{"formula": "cubic K₄GeSe₄", "sg": "P4̄3n", "xc": "r2SCAN+rVV10", "net magnetic moment μ [μ_B/atom]": 0.00}
{"formula": "hexagonal Zr₃Ti₂Ga₃", "sg": "P6₃/mcm", "case": "(0001) surface plane, slab: large", "xc": "RPBE", "DFT (RPBE) adsorption energy for H* [eV]": -1.183}
{"formula": "α-SrSiO3", "sg": "C2/c", "xc": "hybrid DFT (HSE06)", "calculated minimum direct band gap [eV]": 6.53}
{"formula": "LiBiO2", "sg": "P4/nmm", "case": "(001) surface", "xc": "r2SCAN+rVV10", "remark": "the crystal distorts in a learned potential", "depth of the conduction band minimum below the vacuum level in semilocal DFT [eV]": 3.34, "ionization potential (semilocal DFT) [eV]": 4.39}
{"formula": "inverse spinel NiAl₂O₄", "sg": "Imma", "xc": "r2SCAN+U+rVV10", "mean atomic volume [Å³ per atom]": 9.2}
{"formula": "orthorhombic Pt₂Cu₅Ge", "sg": "Pbam", "xc": "DFT (r2SCAN)", "E_f [eV atom⁻¹]": -0.19}
{"formula": "cubic Ce₃TlO", "sg": "Pm3̄m", "case": "(210) surface plane", "xc": "r2SCAN+rVV10", "surface formation energy [J m-2]": 1.28}
{"formula": "monoclinic NdRh₃Sb₂", "sg": "C2/m", "case": "(113̄) surface plane", "xc": "DFT (r2SCAN)", "surface formation energy [J m-2]": 1.17}
{"formula": "Zr2Nb3Re", "sg": "R-3m", "xc": "DFT (r2SCAN)", "net magnetic moment μ [μ_B/atom]": 0.00}
{"formula": "tetragonal ThSiTe", "sg": "I4/mmm", "xc": "DFT (r2SCAN)", "shear modulus [GPa]": 44, "Young's modulus E [GPa]": 110}
{"formula": "Ge3As2Se6", "sg": "R-3m", "xc": "vdW-DF-cx", "mean atomic volume [Å³ per atom]": 22.1}
{"formula": "rhombohedral TiCrC₂", "sg": "R3̄m", "xc": "DFT (r2SCAN)", "remark": "the magnetic order is undecided", "largest atom-resolved magnetic moment [Bohr magnetons]": 1.77, "volume magnetization μ_0M [T]": 0.55, "absolute spin polarisation at the Fermi level [%]": 70, "energy gain of the FM state over the most stable alternative spin configuration [meV per magnetic atom]": 1}